compound & symmetry & system & method & remark & result \\
\hline
hydroxylated m-ZrO2(-111) slab carrying 4.5 bridging OH per nm² & - & reaction O-H* + HfCl4 → O-HfCl3* + HCl at a full inhibitor layer of butanal (bound by butanal + H* → C4H9O*; 3.0 per nm²), simulation cell cross-section 1.33 nm² & optB88-vdW//r2SCAN+rVV10 & not checked against measurements; a lower path may exist; from a constrained structure, not a true saddle; the top may be a constrained point on the way into the layer & transition-state level, with the zero of energy at the separated reactants -0.10 eV; transition-state destabilization by the inhibitor (positive if raised), inhibited minus uninhibited surface at their respective best sites 2.00 eV \\
diamond cubic Si & Fd-3m & Ba on Si's site & DD-RSH-CAM & not converged with the cell's size; a charge may not be stable & trap level Et − Ev (2−/1−) 1.08 eV; trap depth Ec − Et (2−/1−) 0.01 eV \\